Simulation summary

r²SCAN run on AuCuNNi2 (space group No. 123) finished: ρ0λ along c = 24.99 10⁻¹⁶ Ω m²
r²SCAN run on Ca2Pt3Si (space group No. 166) finished: ρ0λ along c = 8.343 10⁻¹⁶ Ω m²